{"compound": "TiNbGa₂", "space_group": "Pmmm, No. 47", "system": "(001) biaxial strain, ε = -1.5%", "method": "DFT-LDA", "longest Ga bond length in the first coordination shell [Å]": 2.878, "strain component in the direction normal to (001) [%]": 1.177}